Computed values

Within HSE, Heusler Ni$_{2}$CuSb is found to have a near-Fermi-level density of states (DOS, window half-width ≈ 0.2 eV) of 0.336 states/eV per atom and a mean carrier speed at the Fermi energy of 9.460 10⁵ m/s.
Within optB88-vdW, black P (Cmce) (+1.5% shear strain between [100] and [001]) is found to have a near-Fermi-level density of states (DOS, window half-width ≈ 0.2 eV) of 0.019 states/eV per atom, a strain-induced change in total energy of 0.808 meV per atom and a shear stress τ of 0.863 GPa.